Relaxed structures from a DFT study of an N vacancy near the interface of Si3N4 on the polar faces of Al0.25Ga0.75N

They can include metastable forms and reference structures, such as a clean host or a free molecule. Learned potentials proposed many of the starting structures, and made any amorphous part.

A periodic cell (Al20Ga55H21N145Si50, charge -2, net moment 1 μB), relaxed in r2SCAN:
291
Lattice="11.4786 0 0 -0.4415 11.4701 0 -0.3003 -0.2072 23.7841" pbc="T T T"
H 7.368 10.454 0.046
N 0.009 6.62 0.536
N 9.145 4.39 0.685
N 10.07 1.221 0.761
N 6.936 1.986 0.82
N 3.787 2.71 0.822
N 0.724 3.496 0.836
N 6.044 5.02 0.76
N 4.265 11.077 0.775
N 8.257 7.364 0.907
N 5.185 8.039 0.893
N 2.064 8.903 0.867
N 10.501 9.696 0.872
N 1.58 0.418 1.01
N 3.052 5.8 0.955
N 7.439 10.438 1.051
Ga 8.694 2.467 1.316
Ga 10.097 7.858 1.326
Ga 3.311 0.893 1.447
Al 0.32 1.669 1.411
Ga 5.636 3.184 1.408
Ga 10.92 4.847 1.401
Ga 7.803 5.554 1.425
Al 4.718 6.264 1.443
Ga 1.741 7.044 1.393
Al 9.206 10.987 1.448
Ga 6.496 0.283 1.45
Ga 2.528 4.085 1.456
Ga 6.935 8.642 1.504
Ga 3.85 9.333 1.497
Al 0.774 10.19 1.462
N 0.322 1.758 3.335
N 8.733 2.511 3.334
N 10.926 4.839 3.32
N 7.775 5.517 3.342
N 10.051 7.822 3.285
N 9.195 10.896 3.347
N 6.488 0.2 3.399
N 3.452 0.948 3.397
N 5.607 3.311 3.366
N 2.531 4.052 3.411
N 4.778 6.324 3.364
N 1.684 7.108 3.388
N 6.885 8.618 3.413
N 3.847 9.32 3.421
N 0.799 10.062 3.373
Ga 1.641 0.44 3.945
Al 2.994 5.825 3.929
Ga 8.26 7.326 3.919
Ga 10.057 1.229 3.989
Ga 6.95 2.011 3.964
Ga 3.854 2.749 4.001
Ga 0.762 3.522 4.001
Ga 9.164 4.282 3.973
Al 6.04 5.046 3.965
Ga -0.095 6.608 4.02
Al 5.17 8.075 4.002
Al 2.092 8.852 4.016
Ga 10.499 9.589 4.022
Ga 7.411 10.416 4.001
Ga 4.305 11.14 4.049
N 6.043 5.018 5.846
N 8.197 7.311 5.811
N 1.661 0.449 5.916
N 10.078 1.193 5.946
N 6.958 1.95 5.933
N 3.853 2.744 5.942
N 9.231 4.294 5.922
N 2.952 5.846 5.854
N 5.138 8.125 5.88
N 2.138 8.855 5.911
N 7.4 10.44 5.948
N 0.737 3.556 5.959
N -0.088 6.574 5.97
N 10.494 9.543 5.988
N 4.346 11.128 6.002
Ga 8.748 2.485 6.531
Ga 5.632 3.246 6.544
Ga 2.538 4.056 6.54
Ga 7.813 5.526 6.475
Ga 4.734 6.316 6.512
Al 1.673 7.106 6.505
Ga 6.928 8.624 6.486
Al 3.865 9.364 6.534
Al 6.534 0.201 6.552
Ga 3.423 0.956 6.582
Ga 0.364 1.738 6.586
Al 10.953 4.835 6.571
Ga 0.798 10.129 6.591
Ga 9.209 10.863 6.597
Ga 9.913 7.749 6.697
N 7.782 5.486 8.406
N 1.749 7.137 8.387
N 6.942 8.617 8.428
N 3.954 9.341 8.421
N 6.57 0.206 8.453
N 3.455 1.029 8.543
N 8.786 2.479 8.472
N 5.626 3.276 8.501
N 2.609 4.025 8.499
N 10.989 4.913 8.461
N 4.818 6.316 8.472
N 0.945 10.275 8.535
N 9.296 10.818 8.549
N 0.43 1.74 8.558
Ga 8.407 7.333 8.801
Ga 9.214 4.324 9.01
Al 6.094 5.027 9.043
Al 5.24 8.086 9.022
Ga 10.117 1.185 9.121
Ga 6.998 1.998 9.09
Al 3.903 2.778 9.113
Ga 0.82 3.587 9.137
Ga 3.006 5.838 9.091
Ga -0.078 6.922 9.084
Ga 2.187 8.896 9.121
Ga 7.479 10.378 9.084
Ga 4.335 11.144 9.067
Al 1.753 0.507 9.192
Ga 10.743 9.549 9.295
N 8.432 7.406 10.79
N 9.217 4.321 10.937
N 6.157 5.02 10.934
N 5.246 8.095 10.909
N 3.93 2.792 11.015
N 2.99 5.861 11.041
N 0.018 6.65 10.998
N 7.474 10.416 11.047
N 4.293 11.062 11.012
N 1.739 0.495 11.131
N 10.093 1.311 11.061
N 7.058 1.986 11.063
N 0.839 3.515 11.139
N 2.215 8.827 11.095
N 10.622 9.831 11.353
Ga 10.987 4.886 11.506
Ga 7.913 5.658 11.514
Ga 4.812 6.284 11.543
Ga 7.047 8.584 11.502
Ga 6.507 0.163 11.581
Al 8.807 2.591 11.557
Ga 5.707 3.253 11.626
Ga 10.149 7.951 11.588
Al 3.967 9.276 11.605
Ga 3.529 0.997 11.708
Al 0.373 1.731 11.657
Al 1.701 7.09 11.685
Ga 2.619 4.081 11.779
Ga 9.171 11.046 11.784
Ga 0.995 10.152 11.912
H 0.235 1.556 13.235
H 3.88 1.179 13.308
N 6.116 -0.012 13.409
N 8.945 2.956 13.364
N 10.815 5.202 13.446
N 8.104 5.784 13.449
N 5.034 6.119 13.442
N 7.019 8.277 13.407
N 10.017 7.816 13.491
N 1.426 7.159 13.559
N 4.101 8.691 13.552
N 5.602 3.162 13.709
N 2.976 4.289 13.653
N 9.029 0.014 13.806
N 1.665 9.841 13.821
H 6.574 3.401 13.938
H 0.006 4.534 13.856
Si 9.165 4.574 13.904
H 4.301 9.627 13.943
Si 8.425 7.419 13.986
Si 5.53 7.625 14.021
Si -0.19 6.842 14.104
Si 4.584 4.666 14.194
H 0.473 2.669 14.273
Si 2.429 8.34 14.317
H 9.338 10.987 14.341
Si 5.581 1.335 14.4
Si 8.838 1.734 14.542
Si 6.97 11.198 14.484
N 0.583 3.392 14.999
N 7.255 1.4 15.12
Si 2.201 3.908 15.115
Si 0.946 10.601 15.092
N 1.56 0.806 15.334
N 10.713 10.634 15.468
N 9.214 4.325 15.578
N 10.117 1.843 15.717
N 3.404 2.745 15.691
N 5.716 7.665 15.737
N 8.482 7.856 15.701
N 4.67 0.458 15.757
N 6.612 10.184 15.784
N 4.742 4.847 15.925
N -0.36 6.792 15.86
Si 10.633 3.462 16.003
N 2.837 8.037 16.007
Si -0.08 0.804 16.064
Si 3.045 1.183 16.121
H 9.066 5.122 16.183
N 1.979 5.255 16.25
Si 7.059 8.594 16.291
Si 9.826 7.583 16.736
Si 4.402 7.934 16.742
N 1.308 10.021 16.737
Si 4.581 3.353 16.815
Si 5.286 10.87 16.772
H 6.448 2.052 16.904
Si 3.481 5.402 17.042
Si 0.521 5.753 16.997
Si -0.355 10.2 17.105
N 11.085 4.223 17.442
Si 2.527 9.161 17.447
N 4.263 9.579 17.378
N 5.732 2.371 17.562
H 6.829 6.045 17.672
N -0.135 0.323 17.769
N 2.601 1.367 17.759
N 10.321 8.919 17.767
N 9.413 6.436 17.932
N 4.094 6.704 17.947
N 6.856 0.123 18.028
N 3.547 4.013 18.036
N 7.09 8.77 18.004
H 2.038 0.637 18.168
H 8.733 2.173 18.319
N 0.62 6.744 18.439
Si 7.939 5.996 18.637
Si 7.384 10.367 18.735
N 9.613 2.218 18.827
Si 2.724 2.742 18.765
Si 10.058 3.889 18.87
Si 5.916 1.287 19.009
Si 10.37 0.724 19.166
N 8.363 4.44 19.195
Si 10.58 6.507 19.223
N 2.125 8.842 19.182
N 8.998 10.687 19.296
Si 10.123 9.309 19.475
Si 6.52 8.13 19.572
Si 4.293 6.28 19.675
N 5.009 -0.083 19.815
N 1.378 3.061 19.793
Si 1.615 7.266 19.794
N 3.889 2.268 19.915
N 10.943 4.96 19.912
N 5.437 4.899 20.018
N 2.585 5.87 20.128
N 7.508 6.857 20.088
N 4.912 7.925 20.126
N 6.431 2.477 20.232
N 9.906 7.777 20.158
N 6.671 9.75 20.182
N 2.178 0.318 20.32
Si 7.126 4.05 20.298
N -0.019 9.902 20.432
Si 1.726 10.067 20.419
Si 1.142 4.649 20.47
Si 3.799 0.726 20.639
Si 4.916 3.36 20.608
Si 4.799 9.733 20.665
N 11.023 1.002 20.762
Si 1.138 1.603 20.822
H -0.367 10.774 20.866
Si 8.707 7.35 21.32
N 0.702 7.348 21.411
H 0.158 8.21 21.378
N 3.142 9.871 21.525
Si 7.279 10.069 21.799
N 7.336 4.318 22.039
N 8.435 0.209 22.061
N 0.765 4.792 22.182
N 9.546 5.992 22.198
N 8.198 8.699 22.189
H 7.648 0.83 22.277
N 4.076 0.938 22.32
N 1.66 2.27 22.349
N 4.486 3.636 22.251
N 5.533 10.136 22.269
Si 9.969 1.113 22.423
N 10.102 2.977 22.396
H 5.452 6.128 22.386
Si -0.171 6.208 22.501
Si 8.954 4.349 22.695
Si 5.744 4.738 22.793
Si 4.048 10.822 22.811
Si 3.391 2.398 22.883
Si 0.338 3.289 22.886
H 1.821 8.686 23.628
H 10.141 9.527 23.633
H 7.914 7.32 23.678
H 4.899 7.889 23.656

A periodic cell (Al20Ga55H21N145Si50, charge -1), relaxed in r2SCAN:
291
Lattice="11.4786 0 0 -0.4415 11.4701 0 -0.3003 -0.2072 23.7841" pbc="T T T"
H 7.336 10.287 0.025
N 10.207 1.184 0.477
N 0.054 6.617 0.531
N 9.177 4.395 0.671
N 6.999 1.965 0.774
N 3.843 2.698 0.833
N 0.764 3.503 0.829
N 6.105 5.012 0.767
N 2.139 8.891 0.833
N 10.575 9.667 0.821
N 4.312 11.068 0.775
N 1.647 0.395 0.937
N 3.125 5.788 0.917
N 8.316 7.359 0.916
N 5.262 8.032 0.912
N 7.489 10.407 1.016
Ga 8.749 2.483 1.248
Ga 10.153 7.844 1.334
Al 9.27 10.949 1.339
Ga 6.55 0.261 1.421
Ga 3.365 0.879 1.445
Al 0.419 1.659 1.354
Ga 5.701 3.174 1.402
Ga 10.958 4.848 1.383
Al 4.78 6.257 1.449
Ga 1.817 7.035 1.353
Al 0.847 10.17 1.426
Ga 2.594 4.087 1.451
Ga 7.849 5.563 1.453
Ga 3.915 9.318 1.498
Ga 7.005 8.616 1.559
N 8.802 2.494 3.248
N 0.372 1.727 3.265
N 10.975 4.806 3.281
N 1.774 7.101 3.336
N 10.128 7.813 3.282
N 0.86 10.052 3.335
N 9.251 10.905 3.255
N 6.539 0.192 3.366
N 3.495 0.937 3.388
N 5.676 3.311 3.358
N 2.592 4.042 3.393
N 7.844 5.539 3.37
N 4.847 6.316 3.366
N 3.914 9.308 3.419
N 6.972 8.594 3.463
Ga 1.688 0.416 3.941
Ga 10.112 1.221 3.95
Ga 7.009 1.998 3.938
Al 3.065 5.814 3.92
Ga 0.006 6.568 3.944
Ga 3.915 2.738 3.992
Ga 0.821 3.492 3.956
Ga 9.215 4.271 3.952
Al 6.111 5.048 3.985
Ga 8.371 7.33 4.008
Al 5.236 8.066 4.022
Al 2.15 8.84 3.997
Ga 10.557 9.595 3.99
Ga 7.468 10.421 3.983
Ga 4.355 11.13 4.04
N 3.043 5.82 5.837
N 0.066 6.451 5.837
N 1.69 0.413 5.909
N 10.105 1.206 5.893
N 6.995 1.951 5.902
N 3.91 2.73 5.931
N 0.803 3.491 5.904
N 9.265 4.287 5.894
N 6.138 5.04 5.869
N 8.385 7.358 5.939
N 5.209 8.126 5.898
N 2.172 8.836 5.893
N 7.424 10.453 5.924
N 10.523 9.552 5.955
N 4.373 11.119 5.986
Al 6.549 0.21 6.54
Ga 8.772 2.491 6.518
Ga 5.683 3.26 6.541
Ga 2.584 4.036 6.516
Al 11.013 4.752 6.495
Ga 7.905 5.575 6.537
Ga 4.8 6.315 6.525
Al 1.754 7.064 6.463
Ga 7.005 8.637 6.519
Al 3.895 9.355 6.531
Ga 3.448 0.944 6.572
Ga 0.392 1.705 6.57
Ga 0.804 10.096 6.599
Ga 9.219 10.889 6.563
Ga 10.22 7.688 6.688
N 6.502 0.253 8.44
N 11.01 4.726 8.389
N 1.745 7.09 8.351
N 3.894 9.34 8.421
N 3.391 0.998 8.534
N 0.417 1.693 8.537
N 8.737 2.555 8.454
N 5.636 3.324 8.495
N 2.62 4.009 8.474
N 7.873 5.675 8.465
N 4.833 6.335 8.479
N 6.922 8.684 8.453
N 9.156 11.025 8.488
N 0.739 10.146 8.567
Ga -0.12 6.638 8.807
Ga 9.197 4.368 9.014
Al 5.217 8.111 9.031
Ga 10.073 1.293 9.115
Ga 6.974 2.029 9.091
Al 3.898 2.765 9.097
Ga 0.853 3.51 9.126
Al 6.143 5.09 9.05
Ga 3.019 5.821 9.079
Ga 8.472 7.622 9.071
Ga 2.103 8.857 9.111
Ga 7.408 10.463 9.089
Ga 4.287 11.143 9.068
Al 1.675 0.421 9.183
Ga 10.325 9.645 9.289
N -0.068 6.713 10.817
N 9.178 4.343 10.944
N 6.114 5.029 10.944
N 5.196 8.114 10.92
N 3.894 2.79 10.999
N 2.944 5.869 11.028
N 8.319 7.403 10.972
N 4.25 11.071 11.012
N 1.687 0.491 11.112
N 10.056 1.342 11.062
N 7.027 2.007 11.066
N 0.807 3.533 11.125
N 2.157 8.842 11.083
N 7.423 10.448 11.058
N 10.546 9.852 11.356
Ga 10.95 4.933 11.455
Ga 4.765 6.298 11.549
Ga 6.454 0.192 11.588
Al 8.775 2.615 11.573
Ga 5.661 3.26 11.62
Ga 7.846 5.647 11.573
Al 1.623 7.106 11.616
Ga 10.083 7.971 11.589
Ga 6.968 8.632 11.57
Al 3.907 9.287 11.601
Ga 3.474 0.999 11.701
Al 0.34 1.744 11.653
Ga 2.588 4.088 11.772
Ga 9.115 11.083 11.804
Ga 0.923 10.159 11.896
H 0.222 1.553 13.233
H 3.793 1.174 13.297
N 6.077 0.014 13.42
N 8.921 2.962 13.386
N 10.787 5.222 13.409
N 8.055 5.782 13.501
N 4.988 6.127 13.451
N 1.373 7.168 13.513
N 9.98 7.822 13.495
N 6.965 8.302 13.46
N 4.046 8.704 13.556
N 5.563 3.165 13.716
N 2.944 4.284 13.652
N 8.995 0.03 13.826
H -0.017 4.549 13.801
N 1.584 9.849 13.834
H 6.536 3.406 13.938
Si 9.142 4.585 13.913
H 4.243 9.64 13.949
Si 8.384 7.425 13.995
Si 5.476 7.633 14.038
Si -0.227 6.852 14.098
Si 4.547 4.669 14.201
H 0.428 2.668 14.272
Si 2.371 8.348 14.3
Si 5.553 1.352 14.42
H 9.296 10.998 14.364
Si 6.931 11.209 14.493
Si 8.805 1.747 14.572
N 0.54 3.402 14.989
N 7.22 1.409 15.145
Si 2.162 3.905 15.108
Si 0.884 10.611 15.116
N 1.504 0.815 15.381
N 10.655 10.655 15.536
N 9.207 4.345 15.585
N 3.356 2.74 15.703
N 8.454 7.866 15.711
N 4.632 0.461 15.769
N 10.074 1.852 15.772
N 5.676 7.661 15.754
N 6.57 10.187 15.789
N 4.699 4.838 15.94
N -0.388 6.798 15.86
Si 10.61 3.472 16.012
N 2.791 8.046 16
Si -0.123 0.818 16.133
Si 3.005 1.181 16.142
H 9.047 5.138 16.19
N 1.942 5.256 16.242
Si 7.023 8.597 16.286
Si 9.798 7.59 16.739
Si 4.356 7.93 16.742
Si 4.529 3.346 16.83
N 1.27 10.032 16.759
Si 5.248 10.867 16.773
H 6.403 2.058 16.909
Si 3.435 5.394 17.048
Si 0.492 5.757 16.995
Si -0.381 10.207 17.154
Si 2.494 9.164 17.446
N 4.229 9.575 17.385
N 11.066 4.212 17.461
N 5.686 2.365 17.574
H 6.804 6.049 17.685
N 2.584 1.353 17.792
N 10.29 8.919 17.793
N -0.162 0.324 17.862
N 9.393 6.439 17.935
N 4.044 6.702 17.949
N 6.845 0.122 18.029
N 7.074 8.77 18.004
N 3.486 4.005 18.051
H 2.02 0.619 18.192
N 0.6 6.747 18.437
H 8.744 2.138 18.493
Si 7.922 5.994 18.639
Si 7.363 10.36 18.732
Si 2.663 2.734 18.791
Si 10.055 3.886 18.898
Si 5.911 1.279 19.002
N 9.632 2.207 18.987
N 8.347 4.429 19.186
Si 10.561 6.511 19.218
N 2.1 8.844 19.188
Si 10.351 0.685 19.28
N 8.969 10.67 19.364
Si 10.103 9.294 19.496
Si 6.495 8.125 19.566
Si 4.267 6.276 19.669
N 4.973 -0.061 19.807
N 1.285 3.023 19.818
Si 1.599 7.264 19.79
N 10.921 4.976 19.926
N 3.798 2.306 19.986
N 5.418 4.903 20.015
N 2.557 5.855 20.125
N 7.494 6.861 20.095
N 4.888 7.921 20.122
N 6.392 2.478 20.223
N 9.896 7.768 20.17
N 6.633 9.753 20.171
Si 7.105 4.045 20.287
N 2.138 0.313 20.362
Si 1.713 10.058 20.433
Si 1.115 4.649 20.463
N -0.034 9.885 20.452
Si 3.769 0.741 20.649
Si 4.888 3.371 20.61
Si 4.776 9.735 20.654
Si 1.123 1.591 20.905
N 10.983 0.929 20.998
H -0.392 10.7 20.966
Si 8.69 7.368 21.32
N 0.701 7.362 21.412
H 0.159 8.226 21.373
N 3.133 9.872 21.528
Si 7.254 10.09 21.771
N 8.364 0.277 22.02
N 7.349 4.315 22.026
N 0.77 4.82 22.176
N 9.545 6.023 22.212
N 8.201 8.742 22.171
N 4.073 0.934 22.327
N 4.512 3.64 22.269
N 5.526 10.141 22.258
H 7.566 0.817 22.376
Si 9.807 1.245 22.382
N 1.673 2.289 22.388
N 10.11 3.026 22.378
H 5.476 6.13 22.397
Si -0.163 6.234 22.5
Si 8.958 4.395 22.685
Si 5.77 4.74 22.801
Si 4.048 10.82 22.811
Si 3.428 2.403 22.899
Si 0.375 3.339 22.893
H 1.912 8.685 23.596
H 10.224 9.447 23.581
H 7.953 7.31 23.69
H 4.997 7.888 23.676

A periodic cell (Al20Ga55H21N145Si50, charge +2, net moment 1 μB), relaxed in r2SCAN:
291
Lattice="11.4786 0 0 -0.4415 11.4701 0 -0.3003 -0.2072 23.7841" pbc="T T T"
H 7.271 10.319 0.021
N 10.193 1.198 0.477
N 0.037 6.627 0.544
N 9.171 4.402 0.68
N 6.987 1.978 0.79
N 3.828 2.712 0.832
N 0.746 3.517 0.837
N 6.085 5.025 0.764
N 2.12 8.896 0.837
N 10.557 9.676 0.823
N 4.3 11.078 0.775
N 8.298 7.367 0.924
N 5.239 8.041 0.906
N 1.632 0.413 0.96
N 3.096 5.801 0.963
N 7.464 10.421 1.008
Ga 8.742 2.49 1.223
Al 0.398 1.676 1.345
Ga 10.135 7.85 1.313
Al 9.245 10.968 1.3
Ga 6.529 0.275 1.41
Ga 3.359 0.892 1.424
Ga 5.682 3.187 1.381
Ga 2.572 4.087 1.445
Ga 10.947 4.865 1.385
Ga 7.829 5.562 1.429
Al 4.764 6.267 1.438
Ga 1.786 7.047 1.354
Al 0.835 10.183 1.402
Ga 6.979 8.633 1.528
Ga 3.897 9.33 1.482
N 8.787 2.505 3.249
N 9.224 10.929 3.235
N 0.351 1.748 3.271
N 5.656 3.314 3.349
N 10.961 4.835 3.308
N 10.095 7.834 3.302
N 0.851 10.068 3.327
N 6.523 0.198 3.367
N 3.487 0.948 3.381
N 2.571 4.048 3.4
N 7.819 5.536 3.365
N 4.822 6.325 3.368
N 1.732 7.109 3.373
N 3.89 9.316 3.416
N 6.942 8.609 3.451
Ga 1.681 0.442 3.898
Ga 10.093 1.237 3.931
Ga 6.991 2.007 3.909
Ga 0.804 3.507 3.949
Ga 9.197 4.272 3.929
Al 3.041 5.82 3.898
Ga -0.027 6.592 3.945
Ga 8.312 7.33 3.934
Ga 10.541 9.647 3.902
Ga 3.899 2.747 3.971
Al 6.077 5.046 3.955
Al 5.205 8.073 3.998
Al 2.134 8.854 3.983
Ga 7.449 10.434 3.952
Ga 4.34 11.139 4.019
N 6.096 5.033 5.848
N 2.993 5.837 5.84
N 1.687 0.446 5.89
N 10.096 1.21 5.897
N 6.983 1.95 5.893
N 3.888 2.743 5.921
N 0.772 3.532 5.915
N 9.248 4.287 5.892
N -0.03 6.54 5.944
N 8.315 7.343 5.917
N 5.183 8.124 5.887
N 2.157 8.85 5.896
N 10.529 9.624 5.91
N 7.424 10.45 5.92
N 4.368 11.124 5.98
Ga 10.101 7.828 6.355
Al 6.543 0.211 6.519
Ga 3.454 0.958 6.544
Ga 0.384 1.727 6.543
Ga 8.752 2.483 6.492
Ga 5.661 3.245 6.515
Ga 2.568 4.042 6.505
Al 10.975 4.772 6.498
Ga 7.858 5.522 6.463
Ga 4.769 6.312 6.496
Al 1.733 7.094 6.467
Ga 6.956 8.652 6.474
Al 3.889 9.367 6.51
Ga 0.834 10.139 6.536
Ga 9.203 10.908 6.535
N 6.543 0.209 8.43
N 8.749 2.5 8.441
N 10.984 4.772 8.401
N 7.815 5.526 8.408
N 1.729 7.106 8.365
N 6.936 8.636 8.429
N 3.911 9.332 8.405
N 3.432 1.002 8.514
N 0.415 1.69 8.526
N 5.628 3.275 8.479
N 2.609 4.005 8.476
N 4.828 6.315 8.465
N 0.848 10.191 8.528
N 9.213 10.9 8.501
Ga 9.191 4.297 9.03
Al 6.081 5.01 9.047
Ga 0.077 6.477 9.042
Ga 8.138 7.295 9.026
Al 5.193 8.093 9.025
Ga 10.076 1.272 9.116
Ga 6.972 1.994 9.093
Al 3.903 2.754 9.099
Ga 0.861 3.49 9.141
Ga 3.044 5.797 9.091
Ga 2.164 8.862 9.132
Ga 7.42 10.417 9.105
Ga 4.315 11.136 9.066
Al 1.75 0.481 9.172
Ga 10.634 9.985 9.352
N 9.194 4.318 10.942
N 6.132 5.008 10.935
N -0.025 6.659 10.918
N 8.367 7.396 10.883
N 5.216 8.092 10.905
N 3.904 2.772 10.996
N 2.962 5.848 11.029
N 4.264 11.054 11.003
N 1.685 0.456 11.084
N 10.064 1.3 11.054
N 7.038 1.988 11.058
N 0.817 3.5 11.129
N 2.184 8.815 11.084
N 7.433 10.421 11.054
N 10.565 9.79 11.26
Ga 10.96 4.859 11.539
Ga 6.457 0.182 11.603
Al 8.779 2.586 11.585
Ga 5.668 3.232 11.645
Ga 7.861 5.613 11.589
Ga 4.785 6.277 11.564
Ga 10.105 7.918 11.602
Ga 6.977 8.614 11.568
Al 3.94 9.276 11.619
Ga 3.477 0.978 11.718
Al 0.352 1.707 11.664
Al 1.684 7.083 11.683
Ga 2.61 4.06 11.796
Ga 9.098 11.063 11.831
Ga 0.989 10.137 11.927
H 0.224 1.482 13.232
H 3.66 1.113 13.286
N 6.099 0.031 13.429
N 8.948 2.954 13.382
N 10.802 5.212 13.444
N 5.014 6.114 13.45
N 6.985 8.278 13.433
N 8.086 5.781 13.483
N 1.392 7.166 13.537
N 9.995 7.826 13.478
N 4.064 8.701 13.551
N 5.58 3.149 13.725
N 2.955 4.288 13.655
N 9.032 0.001 13.811
N 1.583 9.841 13.822
H 6.552 3.403 13.942
H -0.009 4.544 13.875
Si 9.154 4.574 13.938
Si 8.4 7.426 14.01
Si 5.491 7.622 14.047
H 4.266 9.631 13.957
Si -0.209 6.852 14.122
Si 4.557 4.663 14.22
H 0.45 2.651 14.301
Si 2.391 8.347 14.325
H 9.332 10.983 14.379
Si 5.621 1.359 14.476
Si 6.96 11.196 14.497
Si 8.848 1.741 14.579
N 0.551 3.406 14.99
Si 2.175 3.907 15.123
Si 0.897 10.615 15.119
N 7.274 1.397 15.155
N 1.527 0.816 15.376
N 10.67 10.655 15.529
N 9.208 4.33 15.6
N 3.377 2.747 15.701
N 8.468 7.866 15.707
N 4.665 0.475 15.771
N 10.106 1.847 15.767
N 5.693 7.663 15.751
N 6.59 10.181 15.787
N 4.711 4.846 15.945
N -0.384 6.8 15.864
Si 10.624 3.468 16.031
N 2.81 8.049 16.001
Si -0.097 0.814 16.146
Si 3.025 1.188 16.145
H 9.036 5.112 16.219
N 1.951 5.264 16.24
Si 7.039 8.595 16.302
N 1.282 10.021 16.747
Si 4.542 3.354 16.845
Si 9.805 7.59 16.754
Si 4.373 7.933 16.75
Si 5.27 10.869 16.787
H 6.44 2.088 16.944
Si 0.502 5.758 17.009
Si 3.441 5.402 17.056
Si -0.37 10.2 17.154
N 4.243 9.58 17.381
N 11.079 4.216 17.47
Si 2.508 9.17 17.459
N 5.699 2.376 17.588
H 6.81 6.046 17.692
N 2.594 1.36 17.788
N 10.295 8.919 17.794
N -0.144 0.318 17.862
N 9.397 6.434 17.938
N 6.851 0.124 18.033
N 4.054 6.709 17.952
N 7.083 8.77 18.01
N 3.489 4.011 18.052
H 2.042 0.62 18.197
N 0.604 6.754 18.441
H 8.736 2.145 18.526
Si 7.926 5.992 18.65
Si 7.371 10.364 18.741
Si 2.669 2.738 18.795
Si 10.063 3.888 18.912
Si 5.913 1.28 19.017
N 9.646 2.209 18.977
N 8.356 4.43 19.198
Si 10.566 6.514 19.226
N 2.107 8.852 19.19
Si 10.359 0.686 19.278
N 8.977 10.673 19.362
Si 10.108 9.298 19.501
Si 6.5 8.125 19.576
Si 4.273 6.281 19.679
N 4.978 -0.064 19.813
N 1.296 3.03 19.825
Si 1.605 7.271 19.796
N 10.931 4.982 19.935
N 3.812 2.304 19.978
N 5.423 4.906 20.022
N 2.563 5.862 20.129
N 7.497 6.862 20.103
N 4.891 7.926 20.127
N 6.4 2.478 20.237
N 9.897 7.771 20.173
N 6.64 9.754 20.177
Si 7.109 4.048 20.294
N 2.14 0.321 20.362
Si 1.715 10.066 20.437
Si 1.127 4.657 20.47
N -0.03 9.889 20.455
Si 3.772 0.743 20.65
Si 4.893 3.372 20.613
Si 4.78 9.735 20.66
Si 1.125 1.596 20.907
N 10.985 0.937 20.997
H -0.39 10.702 20.971
Si 8.691 7.375 21.324
N 0.704 7.371 21.419
H 0.162 8.236 21.377
N 3.134 9.876 21.534
Si 7.259 10.092 21.775
N 8.364 0.282 22.013
N 7.344 4.325 22.036
N 0.775 4.83 22.188
N 9.544 6.03 22.221
N 8.205 8.744 22.189
H 7.555 0.836 22.318
N 4.069 0.942 22.331
N 4.503 3.65 22.27
N 5.529 10.145 22.268
Si 9.803 1.256 22.361
N 1.662 2.292 22.399
N 10.103 3.036 22.38
H 5.464 6.149 22.398
Si -0.166 6.241 22.492
Si 8.954 4.405 22.683
Si 5.759 4.756 22.788
Si 4.046 10.827 22.805
Si 3.418 2.413 22.891
Si 0.366 3.348 22.892
H 1.894 8.673 23.598
H 10.202 9.444 23.581
H 7.943 7.323 23.695
H 4.97 7.896 23.669
